Simulation summary

1. oxygen vacancy near the Al2O3/Ge(001) interface, 0.4 Å into the amorphous Al2O3 from interface 1, the upper (001) face of Ge against Al2O3, total charge +1, reaction: H in the O vacancy → the vacancy + H on a nearby anion: r2SCAN + harmonic transition-state theory (remark: one path at one site in one model; an end point may not be fully relaxed; may include a change elsewhere in the stack; only H's modes are counted, with one too many at the saddle; no tunnelling; not checked against measurements) kinetic isotope effect on the forward rate, hydrogen over deuterium (at 125 °C) 0.5, kinetic isotope effect on the forward rate, hydrogen over deuterium (at 400 °C) 0.7